TaNbCrN3 (Imm2) by PBEsol => electronic density of states near the Fermi level (within about 0.2 eV) 0.565 states/eV per atom, electron spin polarization in an energy window around E_F 38.96 %, largest local spin magnetic moment μ_spin 2.419 Bohr magnetons